| crystal | space group | functional | surface energy [J/m2] |
|---|---|---|---|
| Ca₂LaRuO₆(111) surface | Pc | r2SCAN | 1.22 |